First-principles data

formula, symmetry, case, theory, remark, result
La2PdRu, Fm-3m, "neutral Pd-on-La antisite (Pd_La), 32-atom host supercell", r2SCAN meta-GGA, -, average outward breathing displacement of the defect's nearest neighbours 0.026 Å; displacement d_max of the most displaced host atom 0.258 Å
ordered Hf0.5Ti0.5I3, P-31m, "neutral Ar at an interstitial site (Ar_i), 24-atom cell, chemical potentials of the pure elements", r2SCAN meta-GGA, doubtful: it includes the strain energy of another functional's geometry, defect formation energy 1.3 eV
Li2Nb2SSe3, P3m1, "(11-20) face, 6.9 Å thick", DFT (PBEsol), -, ionization energy 4.1 eV
FeIn7Se8, P3m1, two dopants in close proximity, HSE06+D3(BJ), "doubtful: the run may have ended in a false, metastable or unconverged electronic or spin state", calculated E_gap (HOMO-LUMO) 0.000 eV